Calculated properties

Task: estimate the DFT (PBEsol) result for AlB2-type CrB<sub>2</sub> ((11-20)-plane biaxial strain: +2.25%, cell clamped out of plane).
Answer: lowest optical phonon at the zone centre (negative if imaginary) 385.4 cm⁻¹

Task: estimate the r2SCAN+rVV10 result for hexagonal TiTe<sub>2</sub> (P6<sub>3</sub>/mmc, hexagonal).
Answer: lowest optical phonon at the zone centre (negative if imaginary) 25.93 cm⁻¹

Task: estimate the PBEsol+D3 result for monoclinic HgCdSe<sub>2</sub> (Cm, monoclinic) ((001) biaxial strain, ε = +1.5%) (remark: doubtful: this method may have relaxed the cell to another structure than the given one).
Answer: lowest optical phonon at the zone centre (negative if imaginary) 21.90 cm⁻¹

Q: What does vdW-DF2 give for monoclinic PbCl<sub>2</sub> (P2<sub>1</sub>/m, monoclinic)?
A: The lowest optical phonon at the zone centre (negative if imaginary) is 38.78 cm⁻¹.

Task: estimate the DFT (PBEsol) result for monoclinic Sn<sub>2</sub>Zn<sub>2</sub>As<sub>3</sub>Sb (C2, monoclinic).
Answer: lowest optical phonon at the zone centre (negative if imaginary) 53.71 cm⁻¹

Task: estimate the DFT (r2SCAN) result for rhombohedral CuBa<sub>2</sub>O<sub>2</sub>F (R-3m, rhombohedral).
Answer: lowest optical phonon at the zone centre (negative if imaginary) 49.06 cm⁻¹, mean lattice thermal conductivity at 300 K 1.254 W/(m K), lattice thermal conductivity across the c axis at 300 K 1.127 W/(m K), lattice thermal conductivity along the c axis at 300 K 1.507 W/(m K) and mean lattice thermal conductivity at 300 K with a single isotope of each element 1.255 W/(m K)

Task: estimate the DFT (PBEsol) result for trigonal Cu<sub>2</sub>LaCaAs<sub>2</sub> (P-3m1, trigonal).
Answer: lowest optical phonon at the zone centre (negative if imaginary) 91.05 cm⁻¹

Q: What does DFT (LDA) give for cubic BiCaNa (F-43m, cubic)?
A: The lowest optical phonon at the zone centre (negative if imaginary) is 141.8 cm⁻¹.